Q: What does r2SCAN give for CdHgTe2 (space group P4/mmm)?
A: The density is 8.350 g/cm³, the mean distance to the nearest neighbour is 3.037 Å, the lattice constant a is 4.313 Å, the lattice constant c is 6.074 Å and the mean distance from the Te site to its 6 nearest neighbours is 3.046 Å.

Q: What does r2SCAN give for tetragonal Al8Co (space group I4/mmm, #139)?
A: The density is 3.418 g/cm³, the mean distance to the nearest neighbour is 2.661 Å, the lattice constant a is 8.322 Å, the lattice constant c is 3.855 Å and the mean distance from the Co site to its 12 nearest neighbours is 2.682 Å.

Q: What does r2SCAN give for Cu3Bi (space group P63/mmc)?
A: The density is 10.37 g/cm³, the mean distance to the nearest neighbour is 2.606 Å, the lattice constant a is 5.963 Å, the lattice constant c is 4.157 Å and the mean distance from the Bi site to its 12 nearest neighbours is 2.936 Å.

Task: estimate the r2SCAN result for cubic TaZrK2S6 (space group Fm-3m, #225).
Answer: density 3.745 g/cm³, mean distance to the nearest neighbour 2.642 Å, lattice constant a 9.874 Å and mean distance from the S site to its 2 nearest neighbours 2.468 Å

Q: What does r2SCAN give for tetragonal GaRh2W (space group I4/mmm, #139)?
A: The density is 13.36 g/cm³, the mean distance to the nearest neighbour is 2.708 Å, the lattice constant a is 3.893 Å, the lattice constant c is 7.532 Å and the mean distance from the W site to its 12 nearest neighbours is 2.723 Å.

Task: estimate the HSE06 result for monoclinic BiKSSe (space group Cm, #8).
Answer: density 5.136 g/cm³, mean distance to the nearest neighbour 2.925 Å, lattice constant a 14.60 Å, lattice constant b 8.399 Å, lattice constant c 9.006 Å and β of the conventional cell 122.7 °

Q: What does PBEsol give for tetragonal MnGe4S5 (space group I4, #79) (remark: not the ground state)?
A: The density is 4.519 g/cm³, the mean distance to the nearest neighbour is 2.542 Å, the lattice constant a is 8.364 Å, the lattice constant c is 5.314 Å and the mean distance from the S site to its 6 nearest neighbours is 2.652 Å.

Q: What does PBEsol give for CoPtRu6Si8 (space group Pm)?
A: The density is 8.513 g/cm³, the mean distance to the nearest neighbour is 2.393 Å, the lattice constant a is 6.295 Å, the lattice constant b is 2.973 Å, the lattice constant c is 11.31 Å and the β of the conventional cell is 90.17 °.

Q: What does PBEsol give for monoclinic Mg5Eu (space group C2/m, #12)?
A: The density is 3.022 g/cm³, the mean distance to the nearest neighbour is 3.095 Å, the lattice constant a is 12.35 Å, the lattice constant b is 3.395 Å, the lattice constant c is 7.562 Å and the β of the conventional cell is 108.5 °.
As measured, Mg5Eu (P63/mmc) has a density of 2.7 g/cm³ (X-ray density, X-ray diffraction).

Q: What does r2SCAN give for Mg2Ge3 (space group C2/m)?
A: The density is 4.614 g/cm³, the mean distance to the nearest neighbour is 2.863 Å, the lattice constant a is 4.848 Å, the lattice constant b is 4.845 Å, the lattice constant c is 8.504 Å and the β of the conventional cell is 106.3 °.

Q: What does r2SCAN give for hexagonal PdNiSr2 (space group P6_3/mmc, #194)?
A: The density is 4.527 g/cm³, the mean distance to the nearest neighbour is 2.811 Å, the lattice constant a is 4.258 Å and the mean distance from the Pd site to its 3 nearest neighbours is 2.458 Å.

Q: What does PBEsol give for Sn4FeAl2O (space group P-3m1)?
A: The density is 6.612 g/cm³, the mean distance to the nearest neighbour is 2.683 Å, the lattice constant a is 3.178 Å, the lattice constant c is 17.24 Å and the mean distance from the Sn site to its 3 nearest neighbours is 2.560 Å.

Q: What does r2SCAN give for orthorhombic Cu3AsS4 (space group Pmc2_1, #26)?
A: The density is 4.481 g/cm³, the mean distance to the nearest neighbour is 2.257 Å, the lattice constant a is 7.119 Å, the lattice constant b is 6.206 Å and the lattice constant c is 6.605 Å.
In experiments on Cu3AsS4 (enargite, Pmn21), the density is 4.5 g/cm³ (specific gravity).

Q: What does r2SCAN give for orthorhombic Ni8MoV (space group Pmmm, #47)?
A: The density is 9.163 g/cm³, the mean distance to the nearest neighbour is 2.455 Å, the lattice constant a is 2.518 Å, the lattice constant b is 3.554 Å, the lattice constant c is 12.48 Å and the mean distance from the Mo site to its 12 nearest neighbours is 2.547 Å.

Task: estimate the r2SCAN result for hexagonal Zr6TaSc (space group P-6m2, #187).
Answer: density 7.059 g/cm³, mean distance to the nearest neighbour 3.139 Å, lattice constant a 6.415 Å, lattice constant c 5.103 Å and mean distance from the Ta site to its 12 nearest neighbours 3.166 Å

Task: estimate the PBEsol result for orthorhombic Au2MgCa2 (space group Immm, #71).
Answer: density 6.960 g/cm³, mean distance to the nearest neighbour 2.909 Å, lattice constant a 4.343 Å, lattice constant b 6.276 Å, lattice constant c 8.724 Å and mean distance from the Au site to its 3 nearest neighbours 2.793 Å